Computed values

Co$_2$Y$_5$Sb (No. 69) by DFT-r2SCAN (remark: metallic, and in good metals electrons carry most of the heat) → B/G 2.19, v$_l$ 4.14 km s⁻¹, transverse elastic wave velocity v$_t$ 2.20 km s⁻¹, Debye velocity 2.46 km s⁻¹, Debye temperature 251 K, minimum lattice thermal conductivity 0.56 W m-1 K-1
MgCaSr$_4$ (No. 123) by DFT-r2SCAN (remark: metallic, and in good metals electrons carry most of the heat) → B/G 2.27, v$_l$ 3.11 km s⁻¹, transverse elastic wave velocity v$_t$ 1.64 km s⁻¹, Debye velocity 1.83 km s⁻¹, Debye temperature 150 K, minimum lattice thermal conductivity 0.27 W m-1 K-1
silver bismuth tungstate (No. 82) by DFT-r2SCAN → B/G 3.25, v$_l$ 3.91 km s⁻¹, transverse elastic wave velocity v$_t$ 1.82 km s⁻¹, Debye velocity 2.05 km s⁻¹, Debye temperature 257 K, minimum lattice thermal conductivity 0.74 W m-1 K-1
Ga$_2$FeHf$_6$ (No. 189) by DFT-r2SCAN (remark: metallic, and in good metals electrons carry most of the heat) → B/G 2.06, v$_l$ 4.01 km s⁻¹, transverse elastic wave velocity v$_t$ 2.18 km s⁻¹, Debye velocity 2.43 km s⁻¹, Debye temperature 270 K, minimum lattice thermal conductivity 0.65 W m-1 K-1
SrLaRh2In4 (Amm2) by DFT-r2SCAN (remark: metallic, and in good metals electrons carry most of the heat) → B/G 2.50, v$_l$ 3.70 km s⁻¹, transverse elastic wave velocity v$_t$ 1.89 km s⁻¹, Debye velocity 2.11 km s⁻¹, Debye temperature 220 K, minimum lattice thermal conductivity 0.51 W m-1 K-1
Zn$_2$Cu$_3$Ca (No. 191) by DFT-r2SCAN (remark: metallic, and in good metals electrons carry most of the heat) → B/G 2.17, v$_l$ 4.79 km s⁻¹, transverse elastic wave velocity v$_t$ 2.56 km s⁻¹, Debye velocity 2.86 km s⁻¹, Debye temperature 340 K, minimum lattice thermal conductivity 0.88 W m-1 K-1
LaSn5 (Immm) by DFT-r2SCAN (remark: metallic, and in good metals electrons carry most of the heat) → B/G 2.09, v$_l$ 3.57 km s⁻¹, transverse elastic wave velocity v$_t$ 1.93 km s⁻¹, Debye velocity 2.15 km s⁻¹, Debye temperature 210 K, minimum lattice thermal conductivity 0.44 W m-1 K-1
CrAlInF$_6$ (No. 5) by r²SCAN+U → B/G 2.84, v$_l$ 3.82 km s⁻¹, transverse elastic wave velocity v$_t$ 1.87 km s⁻¹, Debye velocity 2.10 km s⁻¹, Debye temperature 248 K, minimum lattice thermal conductivity 0.66 W m-1 K-1